DFT results

Within LDA, MgPbCSe (R3m, rhombohedral) is found to have a density of states within about 0.2 eV of the Fermi level of 0.270 states/eV per atom and a mean Fermi velocity of 2.762 10⁵ m/s. Within LDA, MgTi4O8 (R-3m) (+0.5% biaxial strain in the (0001) plane) is found to have a volume of 11 Å³ per atom.